NaGe<sub>3</sub>P<sub>3</sub> (Pmc2<sub>1</sub>) (-2% biaxial strain in the (001) plane) was studied in PBE, where its strain-induced change in total energy equals 4.444 meV/atom and its average in-plane stress (tensile positive) equals -1.528 GPa.
NiCu7 (Cmmm) (at 4 GPa) was studied in LDA, where its DOS within ~0.2 eV of E<sub>F</sub> equals 0.369 states/eV per atom.